Computed values

[DFT (r2SCAN)] SrScMg2 (P4/mmm): real relative permittivity (n² − k²) at 633 nm = -2.9, ε2 at 633 nm = 11
[r2SCAN+rVV10] GdN₃O₉ (P2₁/c, No. 14): net spin moment = 0.00 Bohr magnetons per atom
[r2SCAN+U+rVV10] V₃Rb₆Br₁₄ (P3, No. 143): enthalpy of formation = -1.52 eV per atom
[DFT (r2SCAN)] Sn₄Mg₂Ba (Immm, No. 71): calculated energy band gap = 0.00 eV
[DFT (r2SCAN)] Eu₂CaSbO₆ (P2₁/c, No. 14): net spin moment = 0.00 Bohr magnetons per atom
[DFT (r2SCAN)] Pd4Cu2Ga (P1): DOS(EF) = 0.37 per eV per atom
[r2SCAN+U] AgMnF4 (I41md): calculated min. direct gap = 1.17 eV
[DFT (r2SCAN)] Al₃Pd₂NiHf₃ (P-62m, No. 189): EFG Vzz (Al) = -0.80 ×10²¹ V/m², asymmetry parameter of the electric field gradient at Al = 0.93, magnitude of the Al quadrupole coupling constant = 2.83 MHz, highest Al NQR frequency = 0.757 MHz
[hybrid DFT (HSE06)] PtCuAsS₂ (Cmc2₁, No. 36): calculated energy band gap = 0.43 eV
[DFT (r2SCAN)] ZrHfCSb (P-6m2, No. 187): σ_abs/V for a small spherical nanoparticle in water at λ = 400–700 nm = 17 μm²/μm³, σ_abs/V for a small spherical nanoparticle in water at λ = 700–1350 nm = 5.6 μm²/μm³
[DFT (r2SCAN)] Pt₅Pd₅Nb₂ (C2/m, No. 12): avg. Bader charge (Nb) = 1.68 e, avg. Bader charge (Pd) = -0.14 e, avg. Bader charge (Pt) = -0.53 e
[DFT (r2SCAN)] In₅Hf₆Sb (Cmmm, No. 65): plasma frequency ωp = 4.46 eV, vF,rms = 5.62 ×10⁵ m/s, product of resistivity and mean free path = 14.8 ×10⁻¹⁶ Ω m², smallest intraband plasma frequency = 3.26 eV, maximum Drude plasma frequency = 4.98 eV, figure of merit ρλ along the optimal transport axis = 11.9 ×10⁻¹⁶ Ω m²
[DFT (r2SCAN)] AlNiGe (P4/nmm, No. 129): σ_abs/V for a small spherical nanoparticle in water at λ = 400–700 nm = 12 μm²/μm³, σ_abs/V for a small spherical nanoparticle in water at λ = 700–1350 nm = 7.8 μm²/μm³
[DFT (r2SCAN)] Nb4GeSiC2 (P-6m2): elastic stiffness constant C11 = 306 GPa, elastic stiffness constant C12 = 139 GPa, elastic stiffness constant C13 = 171 GPa, elastic stiffness constant C33 = 328 GPa, elastic stiffness constant C44 = 185 GPa
[r2SCAN+rVV10] AlSHSe (Cm, No. 8): magnitude of the S quadrupole coupling constant = 25.1 MHz, highest S NQR frequency = 14.3 MHz
[DFT (r2SCAN)] MgHfIr2 (P4/mmm): occupation n_5d per Hf atom = 3.1, EF-referenced center of mass of the occupied Hf 5d partial DOS = -3.72 eV, occupation n_5d per Ir atom = 8.2, EF-referenced center of mass of the occupied Ir 5d partial DOS = -3.21 eV
[DFT (r2SCAN)] Al₄Cu₄Ca₃ (I-43m, No. 217): Bader volume averaged over Ca sites = 15.4 Å^3, Bader volume averaged over Cu sites = 30.2 Å^3, Bader volume averaged over Al sites = 13.1 Å^3
[DFT (r2SCAN)] 6H-perovskite Ru₂HoBa₃O₉: occupation n_5p per Ba atom = 5.9, Ba 5p-band center vs. VBM (occupied states) = -12.10 eV, occupation n_5d per Ho atom = 1.4, Ho 5d-band center vs. VBM (occupied states) = -3.85 eV, occupation n_4d per Ru atom = 5.7, Ru 4d-band center vs. VBM (occupied states) = -4.38 eV
[hybrid DFT (HSE06)] NbIn₂Br₄Cl₂ (C2/m, No. 12): calculated min. direct gap = 1.48 eV
[DFT (r2SCAN)] PaRhTlS₃ (Cmcm, No. 63): DOS(EF) = 0.16 per eV per atom
[hybrid DFT (HSE06)] Tl3SmBi2S6 (C2/m) (remark: 4f levels left out): calculated min. direct gap = 1.97 eV
[DFT (r2SCAN)] Zn₄FeSc (F-43m, No. 216): EFG Vzz (Sc) = 0.57 ×10²¹ V/m², asymmetry parameter of the electric field gradient at Sc = 0.00, magnitude of the Sc quadrupole coupling constant = 3.04 MHz, highest Sc NQR frequency = 0.652 MHz, EFG Vzz (Fe) = 3.39 ×10²¹ V/m², asymmetry parameter of the electric field gradient at Fe = 0.00
[r2SCAN+rVV10] K3Nd2SmSe6 (C2/m): electron effective mass along [010] = 0.46 mₑ, effective electron mass in the a direction = 0.46 mₑ, effective electron mass along c* = 0.72 mₑ
[DFT (r2SCAN)] In₂ZnSr (Cmcm, No. 63): perceptual lightness L* = 83, CIELAB a* (+ red, − green) = 0.00, b* value = -2, CIELAB chroma C* = 2
[hybrid DFT (HSE06)] Cu₂H₃F₆ (C2/c, No. 15): largest magnitude of the magnetisation integrated over one Cu-centred atomic sphere = 0.44 Bohr magnetons
[r2SCAN+rVV10] K3Ce2PuTe6 (C2/m): m(Ce) = 1.04 Bohr magnetons, m(Pu) = 4.96 Bohr magnetons
[DFT (r2SCAN)] MoNbB₂ (Pmc2₁, No. 26): perceptual lightness L* = 77, CIELAB a* (+ red, − green) = -1, b* value = 1, CIELAB chroma C* = 2
[r2SCAN+rVV10 shifted to the HSE06 gap] Cs₂TeBr₂F₄ (I4/mmm, No. 139): calculated optical absorption onset relative to Eg = 0.00 eV, optical absorption edge at 10 μm⁻¹ (direct transitions only) = 3.24 eV, direct absorption coefficient at 589 nm = 0.00 per μm, maximum theoretical PV efficiency for a 0.5-micrometer-thick absorber (direct absorption only) = 2.6 %
[DFT (r2SCAN)] BaCu2Ga (Pmmn): avg. Bader charge (Ba) = 1.17 e, avg. Bader charge (Cu) = -0.40 e, avg. Bader charge (Ga) = -0.36 e
[DFT (r2SCAN)] Sn₃PdRh₂Sc₃ (P-62m, No. 189): mean imaginary dielectric constant ε₂ due to interband transitions at wavelengths of 800 to 2500 nm = 17
[DFT (r2SCAN)] Zn₃La (Pmmn, No. 59): σ_abs/V for a small spherical nanoparticle in water at λ = 400–700 nm = 19 μm²/μm³, σ_abs/V for a small spherical nanoparticle in water at λ = 700–1350 nm = 4.9 μm²/μm³
[DFT (r2SCAN)] Mo₂CaSi₂C (P4/mmm, No. 123): σ_abs/V for a small spherical nanoparticle in water at λ = 400–700 nm = 15 μm²/μm³, σ_abs/V for a small spherical nanoparticle in water at λ = 700–1350 nm = 4.2 μm²/μm³